crystal  symmetry  system  theory  remark  result
amorphous InGaZnO4 (cooled at 270 K/ps)  -  In atom (bonded to 5 O and 1 H; to 5 O without the defect; 2.06 Å from the defect) at interstitial H (charge -1; as H on metal; nearest metals Zn at 1.6 Å, In at 2.1 Å, Ga at 2.3 Å, Ga at 2.9 Å and Ga at 3.0 Å)  r2SCAN  not checked against measurements; a learned potential made the glass; usually not the lowest form at this charge; without the cell's charged background, about 0.2 eV higher per unit of positive charge; with the core hole its sign may differ  initial-state In 1s binding-energy shift (relative to its element's mean in the defect-free film) -0.08 eV; initial-state In 1s binding-energy shift (relative to the same atom without the defect) -0.23 eV
wurtzite AlN  P63mc  Sn on Al's site, net spin 0 μB at charge +1 and 1 μB at charge 0  DD-r2SCAN  one charge is never the lowest (negative U); such values missed their lab check  relaxation energy (charge +1, from the geometry of charge 0) 1.28 eV; Huang Rhys factor (charge +1, from the geometry of charge 0) 30; effective phonon energy (charge +1, along the +1/0 configuration coordinate) 39 meV; relaxation energy (charge 0, from the geometry of charge +1) 0.99 eV; Huang Rhys factor (charge 0, from the geometry of charge +1) 23; effective phonon energy (charge 0, along the +1/0 configuration coordinate) 38 meV
Pbcn ZrO2 (011) slab in vacuum (3 cation layers)  -  indices based on a 5.0 × 5.6 × 5.2 Å unit cell, bare surfaces  r2SCAN+rVV10  not checked against measurements  energy of the crystal that it was cut from relative to the bulk monoclinic (P21/c) phase 142.5 meV per cation
gaseous Nb(NtBu)Br2⁻  -  triplet, anion of: dibromo(tert-butylimido)niobium  ωB97X-D3(BJ)  -  Hirshfeld charge on the Nb atom 0.32 e; Hirshfeld charge on the tert-butylimido ligand -0.47 e; Hirshfeld charge on each Br atom -0.42 e; Hirshfeld spin population on the Nb atom 1.87; Hirshfeld spin population on the tert-butylimido ligand -0.02; Hirshfeld spin population on each Br atom 0.08
CHCCCHCHC adsorbed on the Ni/Si termination of NiSi(111)  -  -  rev-vdW-DF2  this method missed its lab check  formation energy (against CH4(g) and H2(g)) 7.78 eV
coherent epitaxial Nb film on Ir(111)  -  -  RPBE  the same calculation in r2SCAN+rVV10 missed its lab check on wetting  energy per atom to add monolayer 1 from the unstrained bulk metal (negative if it wets) -0.09 eV; energy per atom to add monolayer 2 from the unstrained bulk metal 0.20 eV; energy per atom to add monolayer 3 from the unstrained bulk metal 0.37 eV; change in surface energy from the first monolayer, against the bulk metal -0.21 J/m²; binding energy per atom of the first monolayer against free atoms (positive if bound) 6.47 eV; energy per atom to bury the first monolayer under the substrate's top layer -0.90 eV
gaseous PtBr2⁻  -  doublet, anion of: platinum dibromide  ωB97X-D3(BJ)  -  zero-point energy 0.035 eV
monoclinic (P21/c) HfO2 with Tm on 12.5% of the cation sites and compensating vacancies on 3.12% of the O sites  -  stress-free, one quasi-random Hf28Tm4O62 cell  r2SCAN  not checked against measurements  shortest edge of the pseudocubic cell 5.157 Å; middle edge of the pseudocubic cell 5.197 Å; longest edge of the pseudocubic cell 5.318 Å